{"formula": "O interstitial near the interface of noncrystalline SiO2 on noncrystalline InGaZnO4 (model 2)", "case": "6.3 Å into the amorphous InGaZnO4 from interface 2, bonded to 1 Ga + 1 In + 1 Zn at charge +2, bonded to 1 Ga + 1 In + 1 Zn at charge -2", "xc": "TASK", "remark": "one site in one model; one charge is only metastable; the glass itself may hold the carrier; the same calculation in HSE06 missed its lab check", "trap energy ET − EV for the +2/+1 transition, with respect to the a-InGaZnO4 valence band [eV]": -0.60}